DFT results

Calculations on the dissociation of adsorbed HCOOH into adsorbed HCOO and H on CH₂CHCH₂-precovered Mo(321) (2.7 CH₂CHCH₂ per nm²) (slab cell with a surface area of 1.11 nm²) with RPBE//rev-vdW-DF2 yield a forward barrier E_a,fwd, referenced to the adsorbed reactant of 0.29 eV, a reverse activation barrier from the separately adsorbed products of 1.69 eV and a difference in gas-referenced transition-state energy between the covered and clean surfaces (covered − clean) of -0.11 eV.
Calculations on the elementary step CH₂CH₂NCH₂* + * → C₂H₄* + CH₂N* on Al-terminated Ni₂Al₃(101̄1) with rev-vdW-DF2 (remark: this method missed its lab check) yield a forward barrier E_a,fwd, referenced to the adsorbed reactant of 0.95 eV.
With r2SCAN+rVV10//rev-vdW-DF2, we obtain for the reaction Ir(EtCp)(CO)2* → Ir(EtCp)(CO)* + CO* on Ir(111) precovered with 7.4 O per nm² (slab cell with a surface area of 1.61 nm²) (remark: the same calculation in rev-vdW-DF2 missed its lab check on clean surfaces' barriers; the saddle has no imaginary mode on a rigid slab) a forward barrier E_a,fwd, referenced to the adsorbed reactant of 0.52 eV and a transition-state level on the energy profile, with the gas-phase reactant as zero of -2.11 eV.
Calculations on dissociation of adsorbed CH₃CCHC(CH₃)O into CH₃CCHCCH₃* and O* on Al-terminated NiAl(100) with r2SCAN+rVV10//rev-vdW-DF2 (remark: the same calculation in rev-vdW-DF2 missed its lab check; a lower path, on which other bonds change too, may exist) yield a forward barrier E_a,fwd, referenced to the adsorbed reactant of 0.50 eV.
With RPBE//rev-vdW-DF2, we obtain for *HCHO → *CH₂ + *O on the Si/Ti-terminated Ti₅Si₃(0001) facet (remark: the program warned about an electronic state) a forward barrier E_a,fwd, referenced to the adsorbed reactant of 0.72 eV and a transition-state level on the energy profile, with the gas-phase reactant as zero of -1.53 eV.
Calculations on the reaction Hf(NH2)(HF)F3* → Hf(NH2)F3* + HF* on Hf/N-terminated HfN(100) with optB88-vdW//rev-vdW-DF2 (remark: the same calculation in rev-vdW-DF2 missed its lab check; freeing the products takes more than this barrier; a reactant or product has no intact minimum) yield a forward barrier E_a,fwd, referenced to the adsorbed reactant of 0.27 eV.
With rev-vdW-DF2, we obtain for CH₂C(CH₂)NH₂* → CH₂C(CH₂)NH* + H* on the Ni/Si-terminated NiSi(010) surface (lattice parameters b < a < c) (remark: this method missed its lab check) a forward barrier E_a,fwd, referenced to the adsorbed reactant of 0.84 eV.
With rev-vdW-DF2, we obtain for the reaction Mo(C6H6)2* → Mo(cyclo[CCHCHCHCHCH])(C6H6)* + H* on Si-terminated tetragonal MoSi2(112) precovered with 1.2 C6H6 per nm² (slab cell with a surface area of 1.65 nm²) (remark: this method missed its lab check on clean surfaces' barriers; an adsorbed state may be short-lived) a forward barrier E_a,fwd, referenced to the adsorbed reactant of 1.15 eV.
Calculations on the reaction Rh(Me-amd)(CO)₂* → Rh(CH₃NC(CH₃)NCH₂)(CO)₂* + H* on Rh(111) precovered with 5.1 C₂H₅ per nm² (1.57 nm² cell, Me-amd: N,N'-dimethylacetamidinate) with r2SCAN+rVV10//rev-vdW-DF2 (remark: the same calculation in rev-vdW-DF2 missed its lab check on clean surfaces' barriers; a ligand is bound by another atom than usual; the slab's lower magnetic state isn't used) yield a forward barrier E_a,fwd, referenced to the adsorbed reactant of 1.05 eV.
With optB88-vdW//rev-vdW-DF2, we obtain for the surface reaction Co(CH₂CHCH₂)(CO)₃_ads → Co(CO)₃_ads + CH₂CHCH₂_ads at the Co/Si-terminated (110) surface of CoSi₂ (remark: the same calculation in rev-vdW-DF2 missed its lab check; an adsorbed state has a lower form, perhaps behind a barrier; the path may rise further; only an estimate, as no saddle converged; further bonds break past the saddle) a forward barrier E_a,fwd, referenced to the adsorbed reactant of 0.09 eV.
Calculations on SiBr₂CH₃* → CH₃* + SiBr₂* on the Si-terminated ZrSi₂(021) surface (c < a < b) with rev-vdW-DF2 (remark: this method missed its lab check) yield a forward barrier E_a,fwd, referenced to the adsorbed reactant of 1.45 eV.
With r2SCAN+rVV10//rev-vdW-DF2, we obtain for decomposition of SiH₃N(CH₃)₂* to N(CH₃)₂* + SiH₃* on C54-structured TiSi₂(111) with Si termination and a precoverage of 17.6 Ti/nm² (slab cell with a surface area of 1.36 nm²) (remark: the same calculation in rev-vdW-DF2 missed its lab check on clean surfaces' barriers; the program warned about an electronic state; an adsorbed state may be short-lived; it may split as it lands) a forward barrier E_a,fwd, referenced to the adsorbed reactant of 0.20 eV.
Calculations on the reaction Si2H6* → 2 SiH3* on Co/Si-terminated CoSi(100) precovered with 0.6 iPr-dad per nm² (1.56 nm² cell, iPr-dad: 1,4-diisopropyl-1,4-diazabutadiene) with RPBE//rev-vdW-DF2 (remark: it may split as it lands) yield a forward barrier E_a,fwd, referenced to the adsorbed reactant of 0.59 eV.
With RPBE//rev-vdW-DF2, we obtain for the dissociation of adsorbed HCOOH into adsorbed HCOO and H on CO-precovered Ru(101̄5) (8.9 CO per nm²) (slab cell with a surface area of 1.35 nm²) (remark: the layer rearranges into a higher form than its reference, and a lower one may exist; the search may have missed a lower arrangement of the layer; the reactant is unbound in this method, so this means little) a forward barrier E_a,fwd, referenced to the adsorbed reactant of 0.72 eV.
With RPBE//rev-vdW-DF2, we obtain for the reaction CH3C(CH)CH3* → CH3C(C)CH3* + H* on Al/Ru-terminated RuAl(110) a forward barrier E_a,fwd, referenced to the adsorbed reactant of 0.27 eV.
Calculations on the reaction Ti(CH₃)Cl₃* → TiCl₃* + CH₃* on Al-terminated Al₃Ti(110) precovered with 3.6 CH₃CH(CH₂)CH₃ per nm² (slab cell with a surface area of 1.4 nm²) with rev-vdW-DF2 (remark: this method missed its lab check on clean surfaces' barriers; the barrier may be too high, as the path starts above the reactants' lowest state; the layer rearranges into a higher form than its reference, and a lower one may exist; a lower path may have been missed; DFT didn't follow the whole path) yield a forward barrier E_a,fwd, referenced to the adsorbed reactant of 1.13 eV and a transition-state level on the energy profile, with the gas-phase reactant as zero of 0.58 eV.